First-principles data

A (101) slab of tetragonal scheelite BiO₄V (outermost layer Bi, subsurface O) was studied in r2SCAN, where its tensile surface stress τ averaged over in-plane directions equals 0.2 N/m.

A (010) slab of C₇H₈BNO₂ (P2₁2₁2₁, No. 19) (outermost layer H (out of H₂N), subsurface 2 H (out of H₂O), C (out of CH), C₂H (out of C₃H₂), O, CH (out of C₃H₂), H (out of CH), 2 C, B, H, O (out of H₂O), HN (out of H₂N) and C) was studied in r²SCAN+rVV10, where its tensile surface stress τ averaged over in-plane directions equals 0.0 N/m.

Within r2SCAN, a (110) slab of B2 GaIr (outermost layer GaIr, subsurface GaIr) is found to have a tensile surface stress τ averaged over in-plane directions of 6.5 N/m.

The (001) surface of Sc3GeS2 (Immm) (ending in ScS over ScGe) was studied in r2SCAN, where its tensile surface stress τ averaged over in-plane directions equals 0.4 N/m.

Within r2SCAN, a (010) slab of CrB-type GeSr (outermost layer Sr, subsurface Ge) is found to have a tensile surface stress τ averaged over in-plane directions of 0.7 N/m.

Within r2SCAN, the (100) surface of MgNb2S4 (Pnnm) (ending in 2 S over MgNb2) is found to have a tensile surface stress τ averaged over in-plane directions of 0.6 N/m.

Within r2SCAN, the (101) surface of Pd2Sn (Pnma) (ending in Pd over Sn and 2 Pd) is found to have a tensile surface stress τ averaged over in-plane directions of 1.5 N/m.

A (001) slab of stannite BeCu₂S₄Sn (outermost layer a half-occupied layer of Cu, subsurface 2 S) was studied in r2SCAN, where its tensile surface stress τ averaged over in-plane directions equals -0.3 N/m.

Within r2SCAN, the (2-1-14) surface of MgInGaF6 (P312) (ending in MgInGaF6 over MgInGaF6) is found to have a tensile surface stress τ averaged over in-plane directions of 0.1 N/m.

Within r²SCAN+rVV10, a (11-20) slab of CdSe (P6₃mc, No. 186) (outermost layer CdSe, subsurface CdSe) is found to have a tensile surface stress τ averaged over in-plane directions of 0.3 N/m.

Within r2SCAN, a (001) slab of CaO₇P₂Pd (Imma, No. 74) (outermost layer a half-occupied layer of Pd, subsurface 2 O) is found to have a tensile surface stress τ averaged over in-plane directions of 2.3 N/m.

Within r2SCAN, the (100) surface of rock-salt TmAs (Fm-3m) (ending in TmAs over TmAs) is found to have a tensile surface stress τ averaged over in-plane directions of 1.4 N/m.

Within r2SCAN, a (01-11) slab of silver subfluoride (Ag₂F) (P-3m1, No. 164) (outermost layer Ag₂F, subsurface Ag₂F) is found to have a tensile surface stress τ averaged over in-plane directions of 1.8 N/m.

Within r²SCAN+rVV10, a (111) slab of K₂Te (Fm-3m, No. 225) (outermost layer K, subsurface Te) is found to have a tensile surface stress τ averaged over in-plane directions of 0.3 N/m.

Within r2SCAN, the (10-10) surface of Co2Ni7 (P-31m) (ending in half a plane of Ni over CoNi2) is found to have a tensile surface stress τ averaged over in-plane directions of 2.0 N/m.

Within r²SCAN+rVV10, a (001) slab of CuIn₂PSe₂ (I-4m2, No. 119) (outermost layer a half-occupied layer of Cu, subsurface Se) is found to have a tensile surface stress τ averaged over in-plane directions of 0.2 N/m.